First-principles data

PBEsol predicts that F substituting for O (F_O) (site 3 of 8) in hafnium titanium vanadium oxide (Hf₂TiVO₈) (Pm) (substitution level 1/16) has a theoretical largest energy gap near the Fermi level of 2.620 eV and a theoretical gap between the highest occupied and lowest unoccupied levels of 0.069 eV.